AlMe2Cl adsorbed on bare TiN(111), ending in Ti, coverage 1.08 per nm², reacted: split into AlCH3 (on Ti), CH3 (on Ti) and Cl (on Ti), 1 Al-C and 1 Al-Cl bonds opened; rev-vdW-DF2 (remark: the same calculation in r2SCAN+rVV10 missed its lab check; counts from the monomer, though the vapour can be largely dimers; other products may be lower); reactive adsorption energy from the gas (negative if exothermic) -4.75 eV
SiCl4 on the hydroxylated (111) surface of cubic bixbyite Y2O3, 3.1 bridging OH nm⁻², coverage 0.52 per nm², reacted: split into SiCl3 (on O and Y) and Cl (on Y), 1 Si-Cl bond opened; rev-vdW-DF2//r2SCAN+rVV10 (remark: not checked against measurements; other products may be lower); reactive adsorption energy from the gas (negative if exothermic) -3.70 eV
PCl3 on an initially clean (111) surface of CoSi2, topmost layers Si-Co-Si, coverage 0.91 per nm², reacted: split into P (on Co and Si), 2 × Cl (on Si) and Cl (on Co and Si), 3 P-Cl bonds opened; rev-vdW-DF2 (remark: not checked against measurements; other products may be lower); reactive adsorption energy from the gas (negative if exothermic) -3.29 eV
SiHCl3 on Si(100)-(2×1) where every dimer carries one OH on one atom and one H on the other, the OH always on the same side of the row, coverage 0.85 per nm², reacted: split into SiOH2Cl2 (with OH from the surface, unbound) and Cl (on Si), 1 Si-Cl bond opened; ωB97M-V//r2SCAN+rVV10 (remark: not checked against measurements; other products may be lower); reactive adsorption energy from the gas (negative if exothermic) -0.90 eV
HCl on unpassivated AlN(10-10), coverage 1.08 per nm², reacted: split into Cl (on Al) and H (on N), 1 Cl-H bond opened; r2SCAN+rVV10 (remark: not checked against measurements); reactive adsorption energy from the gas (negative if exothermic) -3.50 eV
SiMe3(NMe2) adsorbed on bare α-MoO3(010), coverage 0.77 per nm², reacted: split into SiC4H12N (on O) and CH3O (with O from the surface, unbound), 1 Si-C bond opened; rev-vdW-DF2//r2SCAN+rVV10 (remark: not checked against measurements; other products may be lower); reactive adsorption energy from the gas (negative if exothermic) -0.78 eV
atomic O adsorbed on hydroxylated β-Ga2O3(010), with 5.8 terminal OH and 5.8 bridging OH per nm², coverage 0.73 per nm², reacted: O2H (with OH from the surface, on Ga); RPBE-D3//r2SCAN+rVV10 (remark: not checked against measurements; other products may be lower); reactive adsorption energy from the gas (negative if exothermic) -1.93 eV
atomic F adsorbed on Ru(0001), with a full layer of H in fcc hollows, coverage 0.99 per nm², reacted: HF (with H from the surface, unbound); r2SCAN+rVV10 (remark: not checked against measurements; other products may be lower); reactive adsorption energy from the gas (negative if exothermic) -3.34 eV